Be(ClO2)2 [C2]
functional: r2SCAN
total magnetic moment per atom: 0.0 μB per atom

intermetallic Lu₂Mg₂Ru [I4/mmm]
functional: r2SCAN
total magnetic moment per atom: 0.0 μB per atom

NaNO₃ [R32]
functional: r2SCAN
total magnetic moment per atom: 0.0 μB per atom

LiSbS₂ [R-3m]
functional: r2SCAN
total magnetic moment per atom: 0.0 μB per atom

BAsO₃ [P2₁3]
functional: r2SCAN
total magnetic moment per atom: 0.0 μB per atom

intermetallic TiIn₃ [Cmmm]
functional: r2SCAN
total magnetic moment per atom: 0.0 μB per atom

La₂NiOsSi₆ (lanthanum nickel osmium silicide) [P4mm]
functional: r²SCAN+rVV10
total magnetic moment per atom: 0.0 μB per atom

Ba₅Ge₃ (barium germanide) [I4/mcm]
functional: r2SCAN
total magnetic moment per atom: 0.0 μB per atom

intermetallic Au₂TlBi [P-6m2]
functional: PBE
total magnetic moment per atom: 0.0 μB per atom

SnTaS2 [P-6m2]
functional: r²SCAN+rVV10
total magnetic moment per atom: 0.0 μB per atom

HfGeS [P4/nmm]
functional: PBEsol
total magnetic moment per atom: 0.0 μB per atom

NaBF₄ [F-43m]
functional: r2SCAN
total magnetic moment per atom: 0.0 μB per atom

CdZnSe₂ (cadmium zinc selenide) [R3m]
functional: optB86b-vdW
total magnetic moment per atom: 0.0 μB per atom

CaLaInBr₆ (calcium lanthanum indium bromide) [P-6]
functional: r2SCAN
total magnetic moment per atom: 0.0 μB per atom

MgHBr [R-3m]
functional: r2SCAN
total magnetic moment per atom: 0.0 μB per atom

CaNiGeH [P4/nmm]
functional: PBEsol
total magnetic moment per atom: 0.0 μB per atom